Computed values

crystal  symmetry  case  method  result
monoclinic Cs5F4Cl  C2/m  -  r²SCAN+D4  volume per atom 30 Å³/atom
tetragonal ordered In0.5Ga0.5BN2  I-42m  +1.6% uniaxial strain along [001]  DD-PBE0  calculated VBM–CBM gap 3.1 eV
NiCd2Zn3O6  R3  -  HISS  largest local magnetic moment (spin contribution) 1.714 Bohr magnetons
monoclinic Al3TaTi2  P2/m  -  r²SCAN  intrinsic resistivity at 300 K 20 μΩ-cm